Simulation summary

- Zn₃₃.₃Ga₉W₂.₇O₅₅ glass: r2SCAN with HSE06's shift (remark: a learned potential made the glass) refractive index at a wavelength of 633 nm 2.003
- amorphous C43B38Si19 at 2.527 g/cm³: r2SCAN with HSE06's shift (remark: a learned potential made the glass; this method failed a lab check: refractive index) refractive index at a wavelength of 633 nm 2.906
- (Al₀.₈₃La₀.₁₇)₂O₃ glass: r2SCAN with HSE06's shift (remark: a learned potential made the glass) refractive index at a wavelength of 633 nm 1.762
- Si₂₂.₆La₁₂.₉B₄.₈O₃₅.₂N₂₄.₄ glass: r2SCAN with HSE06's shift (remark: a learned potential made the glass) refractive index at a wavelength of 633 nm 1.933
- Si₃₂.₆La₅.₆Al₂O₂₆.₃N₃₃.₅ glass: r2SCAN with HSE06's shift (remark: a learned potential made the glass) refractive index at a wavelength of 633 nm 1.912
- amorphous Zn49In24Sn14Ga13 oxide: r2SCAN with HSE06's shift (remark: a learned potential made the glass) refractive index at a wavelength of 633 nm 2.065
- IZO glass (Zn:In = 61:39): r2SCAN with HSE06's shift (remark: a learned potential made the glass) refractive index at a wavelength of 633 nm 2.184
- amorphous Al89La11 oxynitride with 43% N: r2SCAN with HSE06's shift (remark: a learned potential made the glass) refractive index at a wavelength of 633 nm 1.935
- In₂O₃-ZnO-SiO₂-SnO₂ glass (37 mol% In₂O₃, 8.2 mol% SiO₂ and 8.2 mol% SnO₂, balance ZnO): r2SCAN with HSE06's shift (remark: a learned potential made the glass) refractive index at a wavelength of 633 nm 2.068
- Si₀.₅₆₇N₀.₄₃₃:H glass (33 at.% H, ρ = 2.060 g/cm³): r2SCAN with HSE06's shift (remark: a learned potential made the glass; this method failed a lab check: refractive index) refractive index at a wavelength of 633 nm 2.169
- Si₀.₃₇₅C₀.₂₇₈N₀.₃₄₇:H glass (28 at.% H, ρ = 2.561 g/cm³): r2SCAN with HSE06's shift (remark: a learned potential made the glass; this method failed a lab check: refractive index) refractive index at a wavelength of 633 nm 2.155
- IGTO glass (In:Sn:Ga = 77:17:6): r2SCAN with HSE06's shift (remark: a learned potential made the glass) refractive index at a wavelength of 633 nm 2.132
- amorphous Si41Y24Al18La17 oxide: r2SCAN with HSE06's shift (remark: a learned potential made the glass) refractive index at a wavelength of 633 nm 1.749
- Zn₃₀.₅Ga₁₁.₈Sn₃.₂O₅₄.₅ glass: r2SCAN with HSE06's shift (remark: a learned potential made the glass) refractive index at a wavelength of 633 nm 1.993
- IGZO glass (Zn:Ga:In = 52:32:16): r2SCAN with HSE06's shift (remark: a learned potential made the glass) refractive index at a wavelength of 633 nm 2.010
- amorphous In74Ga14Al6Ge6 oxide: r2SCAN with HSE06's shift (remark: a learned potential made the glass) refractive index at a wavelength of 633 nm 2.050
- Si₀.₅₇C₀.₂₉₁N₀.₁₃₉:H glass (21 at.% H, ρ = 2.408 g/cm³): r2SCAN with HSE06's shift (remark: a learned potential made the glass; this method failed a lab check: refractive index) refractive index at a wavelength of 633 nm 2.616
- SiC₀.₁₄₉ glass (ρ = 2.475 g/cm³): r2SCAN with HSE06's shift (remark: a learned potential made the glass; this method failed a lab check: refractive index) refractive index at a wavelength of 633 nm 4.090
- amorphous In95Mg5 oxide: r2SCAN with HSE06's shift (remark: a learned potential made the glass) refractive index at a wavelength of 633 nm 2.142
- amorphous In56Zn36Ge8 oxide: r2SCAN with HSE06's shift (remark: a learned potential made the glass) refractive index at a wavelength of 633 nm 2.114
- Si₂₃La₇.₄B₅O₆₄.₆ glass: r2SCAN with HSE06's shift (remark: a learned potential made the glass) refractive index at a wavelength of 633 nm 1.629
- ITZO glass (Sn:Zn:In = 37:37:26): r2SCAN with HSE06's shift (remark: a learned potential made the glass) refractive index at a wavelength of 633 nm 2.085
- (Al₀.₉₅La₀.₀₅)₂O₃ glass: r2SCAN with HSE06's shift (remark: a learned potential made the glass) refractive index at a wavelength of 633 nm 1.693
- ITO glass (Sn:In = 69:31): r2SCAN with HSE06's shift (remark: a learned potential made the glass) refractive index at a wavelength of 633 nm 2.089
- In₁₈.₉Si₁₁.₃Ga₄.₂Al₃.₄O₆₂.₃ glass: r2SCAN with HSE06's shift (remark: a learned potential made the glass) refractive index at a wavelength of 633 nm 1.829
- In₂₀.₃Si₁₁.₇Zn₇O₆₀.₉ glass: r2SCAN with HSE06's shift (remark: a learned potential made the glass) refractive index at a wavelength of 633 nm 1.867
- In₂₃.₉Hf₇.₁Si₆.₃O₆₂.₇ glass: r2SCAN with HSE06's shift (remark: a learned potential made the glass) refractive index at a wavelength of 633 nm 1.983
- Al₃₃.₅La₄.₁Y₃.₃O₅₅N₄.₁ glass: r2SCAN with HSE06's shift (remark: a learned potential made the glass) refractive index at a wavelength of 633 nm 1.778
- IGTO glass (In:Ga:Sn = 41:39:20): r2SCAN with HSE06's shift (remark: a learned potential made the glass) refractive index at a wavelength of 633 nm 2.030
- amorphous In53Sn40Ga7 oxide: r2SCAN with HSE06's shift (remark: a learned potential made the glass) refractive index at a wavelength of 633 nm 2.091
- Si₁₉.₈La₁₄.₄B₁.₈O₆₄ glass: r2SCAN with HSE06's shift (remark: a learned potential made the glass) refractive index at a wavelength of 633 nm 1.749
- ITO glass (In:Sn = 70:30): r2SCAN with HSE06's shift (remark: a learned potential made the glass) refractive index at a wavelength of 633 nm 2.123